Simulation summary

r²SCAN on r²SCAN+rVV10 geometries run on hydroxyl-covered monoclinic HfO₂(1̄11) with OH densities of 2.3 nm⁻² (terminal) and 2.3 nm⁻² (bridging), surface Hf atom (bonded to 6 O, and to N of the adsorbate; 1.8 Å below the adsorbate-free surface's top heavy atom; one of 2 alike) beside the adsorbed product of the step O-H* + Sb(NMe2)3 → O-Sb(NMe2)2* + HNMe2, surface coverage 0.76 nm⁻² (remark: the product may have lower forms) finished: ground-state Bader charge of Hf = 2.65 e, range (max − min) of Hf 4f7/2 shifts over like atoms in the initial-state approximation = 0.12 eV